In2P2S2TeSe5 in P1; PBEsol; CBM effective mass: 0.86 mₑ
zinc-blende SiGe, +2.25% axial strain along [110] at fixed cross-section; PBEsol; lowest optical-branch frequency at the BZ center (negative for an imaginary mode): 393.3 cm⁻¹
Al5W in R32, rhombohedral, +1.2% [1-100] uniaxial strain; LDA (VWN); N(E) within ~0.2 eV of E_F: 0.263 states/eV per atom
ZrAgGa2 in P4/mmm; PBEsol; mean atomic volume: 17.1 Å3/atom
InK2Cl5 in C2, monoclinic, constrained to the K2InBr5 lattice; CAM-B3LYP+SOC; calculated VBM–CBM gap: 7.85 eV
CdK2Br4 in C2/m, monoclinic; LDA (remark: doubtful: it relaxed to a cell whose proportions differ from the given one's by over 8%); θ_D from the mean sound velocity: 185.8 K
Al2AgLiS4 in I-42m, tetragonal; LAK; calculated VBM–CBM gap: 3.16 eV
TlRbSe in F-43m; PBEsol (remark: without LO-TO splitting); highest Γ-point phonon frequency: 105 cm⁻¹
Cd2AuAgCs2Se4 in C2/m, monoclinic; r²SCAN+D3(BJ)-ATM; CBM effective mass: 0.31 mₑ
TaSnTiSe6 in P3m1, trigonal, (10-10) in-plane biaxial strain of +2%; HSE06+D3(BJ); N(E) within ~0.2 eV of E_F: 0.248 states/eV per atom; strain energy: 5.350 meV/atom; average in-plane normal stress (+ tensile, − compressive): 1.870 GPa
AlGa3PAs3 in Pmm2, orthorhombic, -1.5% [010] uniaxial strain; PET-OMat-S (machine-learned potential); strain energy: 1.731 meV/atom; stress along the uniaxial loading direction (positive for tension): -1.636 GPa
In2Au4PBi in I4/mmm, tetragonal; r2SCAN; Voigt–Reuss–Hill shear modulus: 14.04 GPa; E_Hill: 39.87 GPa; Poisson's ratio (Hill): 0.420
Na3Ba2CaP2Bi in Amm2, orthorhombic; PBEsol; mean atomic volume: 28.1 Å3/atom
CuNiTe in F-43m, cubic; LDA; K_0: 132 GPa
CuLaMgP2 in P3m1, trigonal; LDA; hole effective mass (harmonic mean over directions): 0.379 mₑ; Voigt–Reuss–Hill shear modulus: 46.89 GPa; E_Hill: 119.7 GPa; c11: 161.0 GPa; c12: 50.30 GPa
AgLiTe in Cmme, orthorhombic; PBEsol (remark: without LO-TO splitting); highest Γ-point phonon frequency: 341 cm⁻¹
NiV in P4/mmm, tetragonal; optB86b-vdW; N(E) within ~0.2 eV of E_F: 0.961 states/eV per atom; Fermi-surface average of v_F: 3.497 10⁵ m/s; Voigt–Reuss–Hill shear modulus: 88.74 GPa; E_Hill: 234.2 GPa; c11: 403.1 GPa; c12: 85.53 GPa
SnS2 in R-3m, rhombohedral, +3% [1-100] uniaxial strain; optB88-vdW; strain energy: 6.327 meV/atom; stress along the uniaxial loading direction (positive for tension): 2.815 GPa
TaBiSrBaO6 in R3, rhombohedral; r2SCAN; average high-frequency dielectric constant: 4.988; orientationally averaged refractive index in the long-wavelength limit: 2.233; Δn (n_e − n_o): -0.045
MnAlSi in Pnma; PET-OMat-S (machine-learned potential); K_0: 183 GPa
Zn5MgSe6 in Pmm2, orthorhombic; r2SCAN; mean atomic volume: 23.3 Å3/atom
ilmenite-type PbCaO3; MACE-MPA-0+D3(BJ) (machine-learned potential); mean atomic volume: 14.5 Å3/atom
Nb2CaO6 in C2/m, monoclinic; MGGAC (remark: doubtful); hole effective mass (harmonic mean over directions): 1.544 mₑ
Y2SiBr2 in R-3m; LDA; c33: 41.25 GPa; c44: 11.96 GPa; Poisson's ratio (Hill): 0.289